First-principles data

- LiNa2CuSe2 in P-6m2, hexagonal, biaxially strained by +1% in the (0001) plane, cell otherwise fixed: DFT (PBEsol) mean nearest-neighbour (NN) spacing 2.654 angstrom, shortest Na–neighbor distance in the first coordination shell 3.115 angstrom, largest Na–ligand distance in the first coordination shell 3.137 angstrom
- HfSSe, free-standing 2D crystal: DFT-LDA mean nearest-neighbour (NN) spacing 2.543 angstrom, distance between the outermost atomic planes 3.187 angstrom, unit-cell edge length a 3.626 angstrom, b-axis length 6.259 angstrom, ⟨dNN⟩ (Hf site, 6-fold coordination) 2.573 angstrom
- Ta2NbRu3 in P4/mmm, tetragonal, shear strain of +1.5% between the [100] and [001] directions: DFT (PBEsol) mean nearest-neighbour (NN) spacing 2.673 angstrom, shortest Ru–neighbor distance in the first coordination shell 2.627 angstrom, largest Ru–ligand distance in the first coordination shell 3.207 angstrom
- Sn3SSe2 in I4/mmm, tetragonal, in the unit cell of Pb3SSe2: DFT (PBEsol) mean nearest-neighbour (NN) spacing 2.970 angstrom, ⟨dNN⟩ (Sn site, 6-fold coordination) 3.019 angstrom
- Ni2GeSi in Pmc21, orthorhombic, biaxially strained by +3% in the (001) plane, cell otherwise fixed: DFT (PBEsol) mean nearest-neighbour (NN) spacing 2.319 angstrom, shortest Ni–neighbor distance in the first coordination shell 2.293 angstrom, largest Ni–ligand distance in the first coordination shell 2.846 angstrom
- cubic trilithium bismuthide, ε = -2.25% along [111], all other strain components zero: DFT (PBEsol) mean nearest-neighbour (NN) spacing 2.813 angstrom, shortest Li–neighbor distance in the first coordination shell 2.812 angstrom, largest Li–ligand distance in the first coordination shell 2.870 angstrom
- Ga3PAs2 in P3m1, trigonal, shear strain of +1.5% between the [0001] and [1-100] directions: DFT (PBE) mean nearest-neighbour (NN) spacing 2.432 angstrom, shortest Ga–neighbor distance in the first coordination shell 2.387 angstrom, largest Ga–ligand distance in the first coordination shell 2.487 angstrom
- LaYAl2O6 in I-42m, tetragonal, ε = +1% along [001], all other strain components zero: DFT (PBEsol) mean nearest-neighbour (NN) spacing 2.003 angstrom, shortest O–neighbor distance in the first coordination shell 1.900 angstrom, largest O–ligand distance in the first coordination shell 1.903 angstrom
- SnSi7 in Pm, monoclinic, in the unit cell of GeSi7: DFT (PBE) mean nearest-neighbour (NN) spacing 2.345 angstrom, ⟨dNN⟩ (Sn site, 4-fold coordination) 2.513 angstrom
- AlPb2TaO6 in Pmm2, orthorhombic, in the unit cell of ScPb2TaO6: DFT (PBEsol) mean nearest-neighbour (NN) spacing 2.037 angstrom, ⟨dNN⟩ (Al site, 6-fold coordination) 2.051 angstrom
- rutile FeF2 in P42/mnm, +2.25% shear strain between [110] and [001]: DFT (PBE) mean nearest-neighbour (NN) spacing 1.995 angstrom, shortest F–neighbor distance in the first coordination shell 1.995 angstrom, largest F–ligand distance in the first coordination shell 2.166 angstrom
- MgHgSe2 in R3m, +1.6% biaxial strain in the (0001) plane, other dimensions held: DFT (PBE) mean nearest-neighbour (NN) spacing 2.656 angstrom, shortest Se–neighbor distance in the first coordination shell 2.626 angstrom, largest Se–ligand distance in the first coordination shell 2.731 angstrom
- SiO2 in P3121, +3.6% biaxial strain in the (0001) plane, other dimensions held: DFT-LDA mean nearest-neighbour (NN) spacing 1.615 angstrom, shortest Si–neighbor distance in the first coordination shell 1.615 angstrom, largest Si–ligand distance in the first coordination shell 1.618 angstrom
- InAu2N in P4/mmm, on the lattice of NaAu2N: DFT (PBEsol) mean nearest-neighbour (NN) spacing 2.164 angstrom, ⟨dNN⟩ (In site, 2-fold coordination) 2.438 angstrom
- LiFeC2O6 in R32, rhombohedral, ε = +1.5% along [0001], all other strain components zero: DFT (PBE) mean nearest-neighbour (NN) spacing 1.472 angstrom, shortest C–neighbor distance in the first coordination shell 1.297 angstrom, largest C–ligand distance in the first coordination shell 1.297 angstrom
- ScSnGeSbSe5 in P3m1, +2% biaxial strain in the (0001) plane, other dimensions held: rVV10 mean nearest-neighbour (NN) spacing 2.848 angstrom, shortest Ge–neighbor distance in the first coordination shell 2.844 angstrom, largest Ge–ligand distance in the first coordination shell 2.995 angstrom
- yttrium diboride in P6/mmm, hexagonal, in the unit cell of MgB2: DFT (PBE) mean nearest-neighbour (NN) spacing 2.016 angstrom, ⟨dNN⟩ (Y site, 12-fold coordination) 2.501 angstrom
- Zr6C5N in C2/m, on the lattice of Ti6C5N: DFT-LDA mean nearest-neighbour (NN) spacing 2.116 angstrom, ⟨dNN⟩ (Zr site, 6-fold coordination) 2.123 angstrom
- Pt5PdGe2Si in Amm2, orthorhombic, biaxially strained by +2.4% in the (001) plane, cell otherwise fixed: DFT (PBEsol) mean nearest-neighbour (NN) spacing 2.501 angstrom, shortest Pd–neighbor distance in the first coordination shell 2.513 angstrom, largest Pd–ligand distance in the first coordination shell 2.953 angstrom
- LaY3O6 in R3, -1.5% biaxial strain in the (0001) plane, other dimensions held: DFT (PBEsol) mean nearest-neighbour (NN) spacing 2.210 angstrom, shortest O–neighbor distance in the first coordination shell 2.189 angstrom, largest O–ligand distance in the first coordination shell 2.523 angstrom
- SnGeSe2, free-standing 2D crystal, +3% in-plane biaxial strain: rev-vdW-DF2 mean nearest-neighbour (NN) spacing 2.630 angstrom, distance between the outermost atomic planes 8.340 angstrom, shortest Sn–neighbor distance in the first coordination shell 2.745 angstrom, largest Sn–ligand distance in the first coordination shell 2.828 angstrom
- YAs in Fm-3m, on the lattice of YSb: DFT (PBE) mean nearest-neighbour (NN) spacing 3.102 angstrom, ⟨dNN⟩ (As site, 6-fold coordination) 3.102 angstrom
- Pb2SSeTe2 in C2/m, on the lattice of Sn2SSeTe2: DFT (PBE) mean nearest-neighbour (NN) spacing 2.837 angstrom, ⟨dNN⟩ (Pb site, 6-fold coordination) 2.995 angstrom
- VSi3C4 in P3m1, on the lattice of ZrSi3C4: DFT (PBE) mean nearest-neighbour (NN) spacing 1.963 angstrom, ⟨dNN⟩ (V site, 4-fold coordination) 2.037 angstrom